DFT results

1. the fourth intermediate in the aqueous cleavage of the Si-N bond of Si(NH2)3-NHSi(OH)3 (a cluster model of silicon nitride) by HF with H3O⁺, 3 further explicit waters, etchant at 1 mol/L, its parts already together, associative path; at this point: adduct: ωB97M-V/SMD//B3LYP-D4 Si-N Wiberg bond order (bond to the leaving group) 0.65, intrinsic atomic orbital charge on the central Si 1.78 e, intrinsic atomic orbital charge on the leaving N -1.22 e
2. cubic In3AlAs4 [P-43m, cubic], P interstitial, an ordered alloy: DFT-HSE06 distance from the P atom to its nearest neighbour, As (charge +1) 2.33 Å, distance from the P atom to its nearest neighbour, As (charge 0) 2.28 Å
3. amorphous InGaZnO_x (In/Ga/Zn molar ratio 2/1/3), In atom (bonded to 5 O; 3.14 Å from the defect) at an O vacancy (charge +2; the missing O was bonded to 2 In and 2 Zn; nearest metals Zn at 2.5 Å, Zn at 2.5 Å, In at 2.5 Å, In at 3.0 Å and Zn at 3.1 Å): DFT-r2SCAN (remark: such values missed their lab check, which had only other elements; a learned potential made the glass) quadrupole coupling C_Q of ¹¹⁵In 214 MHz, field-gradient asymmetry η 0.79
4. gaseous Ge(OH)(hfac), name: (hexafluoroacetylacetonato)(hydroxo)germanium: ωB97X-D3(BJ) zero-point energy 2.213 eV
5. baddeleyite-type HfO2, As substituting for O, on the O site with 4 Hf neighbours at a mean 2.20 Å, net spin 1 μB at charge +4 and 0 μB at charge +3: DD-r2SCAN (remark: it has rearranged away from the named sites; one charge is never the lowest (negative U); an unsure charge correction) mass-weighted displacement ΔQ between the charge states (+4/+3) 2.51 amu^½ Å, largest displacement of an atom between the charge states (+4/+3) 0.10 Å
6. m-HfO2(001) on a-SiO2, O atom (bonded to 2 Si at 1.64 to 1.65 Å and 1 Hf at 2.48 Å; 1.7 Å from the defect's centre; 0.7 Å into the amorphous SiO2 from the interface) at an O vacancy (charge +2; 0.2 Å into the monoclinic HfO2 from the interface) in a stack: r2SCAN ΔSCF on HSE06 geometries (remark: atoms' shifts narrowly missed their lab check; one small model of the interface; includes a wider rearrangement of the stack; atoms move off their sites; the defect has rebonded away from its first site; not converged with the cell's size) core-level O 1s binding-energy shift (relative to the same atom without the defect) 1.97 eV
7. 180° domain wall on the (010) plane of Pca2_1 Hf0.5Zr0.5O2, with the tetragonal pattern reversed and the polar layers in register, which is locally Pbca, cations ordered in planes that alternate along b: LDA on r2SCAN+rVV10 geometries (remark: not checked against measurements) wall energy -32.3 mJ/m², barrier for the whole wall to move one step (with oxygen staying in its cation tetrahedron) 593.6 mJ/m²
8. unpassivated a-Al2O3 slab without adsorbates, reaction O-[C4H12NSi]* + HfCl4 → O-HfCl3* + [C4H12NSi]Cl* at a full inhibitor layer of (dimethylamino)trimethylsilane (bound by SiMe3(NMe2) → SiC4H12N* + CH3*; 0.9 per nm²), 1.11 nm² cell: HSE06-D3(BJ)//r2SCAN+rVV10 (remark: not checked against measurements; one patch of a glass that a learned potential made) reaction energy (from the separated reactants to the adsorbed products) -1.42 eV
9. clean Mo(110), Cl atom (bonded to 3 Mo of the surface; one of 2 alike) of reacted SOCl2 (split into S (on Mo), O (on Mo) and 2 × Cl (on Mo)), coverage 0.89 per nm²: r2SCAN on r2SCAN+rVV10 geometries (remark: other products may be lower) Bader charge of Cl (ground state) -0.64 e, Bader charge of Cl (with the core hole, counting its charge) -0.12 e, adsorbate's gain of Bader electrons with the core hole (which overstates the charge transfer) 0.50, range of the initial-state Cl 2p3/2 shifts over the like atoms (highest less lowest) 0.07 eV
10. zincblende AlP, Ni interstitial: DFT-r2SCAN (remark: a lower state may be missing) unpaired electrons (charge +2) 2, unpaired electrons (charge +1) 1, unpaired electrons (charge 0) 0.0, local moment on the Ni atom (charge +2, in its PAW sphere) 1.01 μB, local moment on the Ni atom (charge +1, in its PAW sphere) 0.64 μB
11. a-InGaZnO4 obtained at a quenching rate of 270 K ps⁻¹, In atom (neighbours O at 2.10, 2.13, 2.19, 2.26 and 2.55 Å; H at 1.78 Å; nearest metal Ga at 3.01 Å; 1.78 Å from the defect) at an O vacancy holding two H (charge 0; as two H on metals; the missing O was bonded to 2 In and 1 Ga; nearest metals Ga at 1.8 Å, In at 2.3 Å, Zn at 2.8 Å, In at 2.9 Å and Zn at 3.5 Å): DFT-r2SCAN (remark: not checked against measurements; a learned potential made the glass; includes a lasting rearrangement of the glass; with the core hole its sign may differ) initial-state In 1s binding-energy shift (relative to its element's mean in the defect-free film) 0.16 eV, initial-state In 1s binding-energy shift (relative to the same atom without the defect) 0.02 eV
12. (101)-oriented α-cristobalite SiO2 with a single-silanol surface concentration of 4.9 × 10¹⁴ cm⁻², S atom (in a molecule with no bond to the surface; bonded to 3 O and C) of intact adsorbed MeSO3H, coverage 0.61 per nm²: r2SCAN+rVV10 shortest bond length S-O 1.42 Å, longest bond length S-O 1.56 Å, bond length S-C 1.77 Å, height above the adsorbate-free surface's top heavy atom 2.2 Å
13. amorphous WO3 with 4.1 OH per nm² (a model of tungsten's native oxide), full inhibitor layer of (dimethylamino)trimethylsilane (bound by SiMe3(NMe2) + H* → SiC3H9* + C2H7N), 1.46 nm² cell, 2.7 molecules per nm²: optB88-vdW//r2SCAN+rVV10 (remark: r2SCAN+rVV10 missed its lab check on layers' densities and losses; one patch of a glass that a learned potential made; sensitive to the site) mean reaction energy per molecule -1.06 eV, reaction energy of putting back the most weakly held molecule -0.64 eV
14. Al-substituted polar orthorhombic HfO2 with Al on 6.25% of cation sites and 1.56% of the O sites vacant to compensate it, stress-free, one quasi-random Hf30Al2O63 cell: DFT-HSE06 (remark: not checked against measurements) theoretical band gap (counting any defect levels) 5.42 eV
15. electron-induced ion-pair dissociation of gaseous TiCl4(CO) into CO⁺ and TiCl4⁻: ωB97M-V//ωB97X-D3(BJ) (remark: not checked against measurements) thermochemical threshold energy at 0 K 11.09 eV
16. N_O defect in a-In-Ga-Zn-O with a cation ratio of In:Ga:Zn = 1:1:4, at an O site originally bonded to Ga at 1.84 Å, Ga at 1.88 Å, Zn at 2.02 Å, Zn at 2.25 Å: DFT-HSE06 (remark: a learned potential made the glass; not checked against measurements, and a related check on crystals missed; a single hole may be bound too weakly; one site in one model; includes a lasting rearrangement of the glass) transition level below conduction band (0/-1) 1.00 eV, transition level above valence band (0/-1) 1.35 eV